Simulation summary

wurtzite ZnO in P63mc, Mg on Zn's site next to a vacancy of Zn, charge 0, spin 1, about C1 symmetry, nucleus: Zn with 4 O at 1.94 to 2.00 Å, 3.97 Å from the atom with the most spin by DD-PBE0 on HSE06 geometries → quadrupole coupling constant of ⁶⁷Zn 16.6 MHz, N↑ − N↓ in the atom's Voronoi cell 0.006 electrons
InGaZnO4 (IGZO) in P2/m, nearest-neighbor Li_Zn–V_O pair, Ga and Zn ordered in rows, charge 0, spin 1/2, on the O site with 3 In and 1 Zn at a mean 2.12 Å, about Cs symmetry, nucleus: Zn with 4 O at 1.97 to 2.03 Å, 4.85 Å from the atom with the most spin by PBEsol on HSE06 geometries (remark: this charge is never the stable one) → quadrupole coupling constant of ⁶⁷Zn 5.77 MHz, N↑ − N↓ in the atom's Voronoi cell 0.007 electrons